At the r2SCAN meta-GGA level, caesium lead bromide (Cmcm, no. 63) (+3.6% biaxial strain in the (010) plane) shows a frequency of the lowest Γ-point optical mode (negative values denote imaginary frequencies) of 19.79 cm-1, an orientationally averaged electronic relative permittivity ε_r,∞ of 3.833 and an orientationally averaged refractive index in the long-wavelength limit of 1.958. At the HSE06 hybrid DFT level, CoNiSi2 (cobalt nickel silicide) (P4mm, no. 99) shows a theoretical band gap E_g of 0.0 eV.